DFT results

compound  space group  theory  result
LaNi2Ga3  P6/mmm  r2SCAN meta-GGA  mean atoms-in-molecules (AIM) charge on La 1.42 e; mean atoms-in-molecules (AIM) charge on Ni -0.45 e; mean atoms-in-molecules (AIM) charge on Ga -0.18 e
LiTiTe2  P-3m1  r2SCAN meta-GGA  abs(m_spin) on Ti (SOC) 0.94 μB; net spin magnetisation including spin-orbit coupling 1.01 μB per formula unit
CaMgAuGa  No. 38  r2SCAN meta-GGA  main component V_zz of the EFG tensor at Mg -1.28 ×10²¹ V/m²; asymmetry parameter of the electric field gradient at Mg 0.72; absolute value of the nuclear quadrupole coupling constant of magnesium 6.17 MHz; highest NQR transition frequency for Mg 1.71 MHz; main component V_zz of the EFG tensor at Ga -2.90 ×10²¹ V/m²; asymmetry parameter of the electric field gradient at Ga 0.70
Cu3As  No. 221  r2SCAN meta-GGA  imaginary dielectric function ε_2 (interband only) at 0.5 eV 70; imaginary dielectric function ε_2 (interband only) at 0.75 eV 15; imaginary dielectric function ε_2 (interband only) at 1 eV 6.4; imaginary dielectric function ε_2 (interband only) at 1.25 eV 5.8; imaginary dielectric function ε_2 (interband only) at 1.5 eV 8.6; imaginary dielectric function ε_2 (interband only) at 2 eV 9.0